Computed values

When CsK3 [Fm-3m] is calculated with PET-OMAD-S (machine-learned potential), the ΔE_mix vs. Im3̄m Cs and Im3̄m K is 4.154 meV/atom.